GGA-PBE run on monoclinic Li₄GeSiS₆ [Cm], Mg_Li (site 2 of 2), 1/12 substitution finished: theoretical largest gap near EF = 1.581 eV, theoretical highest occupied to lowest unoccupied eigenvalue gap = 0.169 eV
PBE+D3(BJ) run on SnZnSe2 [R3m], Br substituting for Se (next to 3 Sn), 1 in 14 (remark: doubtful: the moment doesn't fit the electron count, so bands are partly filled on this k-mesh) finished: theoretical largest gap near EF = 0.315 eV, theoretical highest occupied to lowest unoccupied eigenvalue gap = 0.000 eV
HSE run on trigonal Mg₃Zn₃S₅Se [P3m1] finished: theoretical largest gap near EF = 3.053 eV, theoretical highest occupied to lowest unoccupied eigenvalue gap = 3.053 eV
PBE0@PBE run on monoclinic SiGe₅N₈ [Cc], Si_Ge (q = 0) (site 1 of 5), 28-atom supercell finished: theoretical largest gap near EF = 4.975 eV, theoretical highest occupied to lowest unoccupied eigenvalue gap = 4.975 eV